First-principles data

At the optB88-vdW//rev-vdW-DF2 level, the surface reaction SiHCl3* → SiHCl2* + Cl* on the (110) face of CsCl-type RuSi with mixed Ru–Si termination and 16.5 preadsorbed Ru per nm² (in-plane cell area 0.97 nm²) (remark: the same calculation in rev-vdW-DF2 missed its lab check on clean surfaces' barriers; the program warned about an electronic state; the saddle is mainly another motion than the bond's breaking; further bonds break past the saddle) shows an energy of the transition state relative to the gas-phase reactant of -0.65 eV.